First-principles data

When an O atom (bonded to 2 In and 1 Zn; 3.62 Å from the defect) at an O vacancy holding two H (charge +2; as one H on metal and a hydroxyl; the missing O was bonded to 2 In and 1 Zn; nearest metals In at 2.0 Å, In at 2.3 Å, Zn at 2.7 Å, Ga at 3.4 Å and Ga at 3.6 Å) in amorphous InGaZnO$_{4}$ is calculated with r2SCAN (remark: such values missed their lab check; a learned potential made the glass; the structure isn't a minimum in HSE06), the quadrupole coupling C_Q of ¹⁷O is 5.57 MHz and the field-gradient asymmetry η is 0.28.